Compound; Space group; System; Method; Result
RbTlTe; Pnma; -; DFT (PBEsol); heat of formation -0.6 eV/atom
K2PtC2; -; (11-20) surface slab, thickness t ≈ 10 Å (ordered-cell indices), Na substitution at the outermost K sites; HSE06@PBE; VBM depth below vacuum 3.8 eV
ZrSi2-type HfGe2; -; neutral vacancy on the Hf sublattice, 30-site supercell; DFT (PBEsol); density of states within about 0.4 eV of the Fermi energy 0.270 states/eV per atom
orthorhombic LiMnRhO4; Imma, no. 74; -; DFT (PBEsol); "a-axis lattice constant 5.714 Å; unit-cell parameter b 6.070 Å; unit cell dimension c 8.173 Å"
orthorhombic K4Ag2AsP; Amm2, no. 38; -; PW91; CBM effective mass 0.42 m_0
orthorhombic LiHS; Pmc21, no. 26; P dopant on a S site (site 1 of 2), 1 of 8 replaced; r2SCAN meta-GGA; "a-axis lattice constant 6.018 Å; unit-cell parameter b 4.034 Å; unit cell dimension c 7.834 Å; average distance from the impurity site to its closest neighbour 1.416 Å; volume change per atom 1.759 %"
orthorhombic AuCuSn2; Imm2, no. 44; (010) facet, t_film = 15.7 Å; PET-OMat-S (machine-learned potential); surface energy per unit area 0.9 J/m2
α-BeO; -; (10-10) facet, t_film = 18.7 Å; r2SCAN meta-GGA; VBM depth below vacuum 7.4 eV
orthorhombic ZrTi2N3; Immm, no. 71; (010) facet, t_film = 6.5 Å; DFT (PBEsol); "mean distance to the closest neighbouring atom 2.087 Å; extent of the slab's atomic coordinates along the surface normal 4.497 Å; separation of the closest pair of atoms 2.006 Å"
tetragonal InAl2Sb3; I-4m2, no. 119; (100) facet, t_film = 11.1 Å; DFT (PBEsol); CBM depth below vacuum 4.3 eV
trigonal Cd3Mg2ZnS4Se2; P3m1, no. 156; -; DFT-LDA; volume 24 Å3/atom
monoclinic Ge4SSeTe2; Pm, no. 6; -; rev-vdW-DF2; direction-averaged hole mass mh (harmonic mean) 0.391 m_0